Calculated properties

CsGaSe2 (space group C2/c, monoclinic) was studied in hybrid DFT (HSE06), where its calculated smallest direct gap equals 3.487 eV.
Neutral interstitial H (H_{i}) in Sr3BiS4 (space group I4/mmm, tetragonal) (32-atom cell, from the pure elements) was studied in WC (remark: doubtful: it includes the strain energy of another functional's geometry), where its defect formation energy equals 0.33 eV.
Substitutional Ca on the Ba site (Ca_{Ba}) (site 2 of 2) in Ba3ZrFe2O9 (space group P-3m1, trigonal) (1 in 9) was studied in DFT (r2SCAN) (remark: doubtful: the cells may differ in a second way, such as a distortion that only some of them made, so their differences needn't come from the stated change), where its lattice constant a equals 5.670 Å, its lattice constant c equals 6.980 Å and its change in volume per atom equals -0.447 %.
Substitutional Re on the Nb site (Re_{Nb}) in Nb3Al2C (space group P4_132, cubic) (1 in 12) was studied in hybrid DFT (HSE06), where its calculated gap between filled and empty levels equals 0.000 eV.
Within DFT (r2SCAN), a neutral Pt vacancy defect (v_{Pt}) in Y4PtAu3 (space group Pmm2, orthorhombic) (32-atom cell, from the pure elements) is found to have a defect formation energy of 2.87 eV.
HfPd5Zn (space group P4/mmm, tetragonal) was studied in DFT (r2SCAN), where its lattice constant a equals 4.035 Å and its lattice constant c equals 6.895 Å.
Within HSE06+D3(BJ), neutral interstitial Bi (Bi_{i}) in InBi2Te4 (space group R-3m, rhombohedral) (28-atom cell, from the pure elements) (remark: doubtful: it includes the strain energy of another functional's geometry) is found to have a defect formation energy of 0.65 eV.
Within hybrid DFT (HSE06), Y3Co2Ni(110) (space group P4/mmm, tetragonal) (4.7 Å film) is found to have a net moment of 0.31 μB/atom.
Within r2SCAN+rVV10, Hf2Ni4ZnGa(11-20) (space group P-3m1, trigonal) (10.1 Å film) is found to have a surface energy of 2.37 J/m2.
Within DFT (r2SCAN), neutral Ge on the Sn site (Ge_{Sn}) (4-fold site) in La2Ir4Sn3Ge (space group P-4m2, tetragonal) (30-atom cell, from the pure elements) is found to have a defect formation energy of -0.58 eV.
A sheet of Ta2W3S8Se2 (space group Cm) (2 layers) was studied in DFT (r2SCAN) (remark: doubtful), where its work function equals 5.58 eV.
Substitutional Sc on the Ge site (Sc_{Ge}) in GeBi2Te4 (space group R-3m, rhombohedral) (1 in 4) was studied in r2SCAN+rVV10, where its lattice constant a equals 4.362 Å, its lattice constant c equals 41.56 Å, its mean distance from the doped site to its 6 nearest neighbours equals 2.960 Å and its change in volume per atom equals 0.281 %.